Computed values

Task: estimate the PBEsol ΔSCF on r²SCAN+rVV10 geometries result for a surface Co atom (bonded to H and 9 Co, and to Si of the adsorbate; 0.1 Å above the adsorbate-free surface's top heavy atom; one of 3 alike) beside reacted SiH4 (split into SiH3 (on Co) and H (on Co)) on clean Co(0001) surface (coverage = 1.19/nm2) (remark: its lab check passed, but had no case like this; its calibration, in a metal, may not carry over; other products may be lower; about the mean of a spin-split line).
Answer: Fermi-referenced Co 2p3/2 XPS binding energy calibrated to a single measured peak 778.35 eV

Q: What does r²SCAN ΔSCF on r²SCAN+rVV10 geometries give for a surface Co atom (bonded to 7 Si, and to Cl of the adsorbate; 0.5 Å below the adsorbate-free surface's top heavy atom) beside reacted Si2Cl6 (split into Cl5Si2 (on Co) and Cl (on Co and Si)) on clean CoSi2(111) surface with Si–Co–Si trilayer termination (coverage = 0.91/nm2) (remark: its lab check passed, but had no case like this; its calibration, in a metal, may not carry over; other products may be lower)?
A: The Fermi-referenced Co 2p3/2 XPS binding energy calibrated to a single measured peak is 778.25 eV.